Calculated properties

LiCaAlF6 (P312) by r2SCANh → formation energy from the elements -3.91 eV atom⁻¹
GaNbO4 (P21212) by r²SCAN → formation energy from the elements -2.50 eV atom⁻¹
Br2Ca4SSi (Imma) by r2SCAN+rVV10 → formation energy from the elements -1.65 eV atom⁻¹
Ba2YFe3O8 (P4/mmm) by r2SCAN+U → formation energy from the elements -2.56 eV atom⁻¹
Tb2MnSbO7 (Imma) by r2SCAN+U+rVV10 → formation energy from the elements -2.89 eV atom⁻¹
Y3Co8Sn4 (P63mc) by r²SCAN → formation energy from the elements -0.27 eV atom⁻¹
B4Na2PdRh3 (C222) by r²SCAN → formation energy from the elements -0.30 eV atom⁻¹
Cl2NbS2 (C2/m) by r2SCAN+rVV10 → formation energy from the elements -1.28 eV atom⁻¹
BrCl3Pt2 (P1) by r2SCAN+D4 → formation energy from the elements -0.48 eV atom⁻¹
NiCrO(PO4) (C2/c) by r²SCAN → formation energy from the elements -2.15 eV atom⁻¹
B4Os4Y (P42/nmc), NM calculation by GGA-PBE → formation energy from the elements -0.28 eV atom⁻¹
C2Mn2Zr (P-3m1) by r²SCAN → formation energy from the elements -0.37 eV atom⁻¹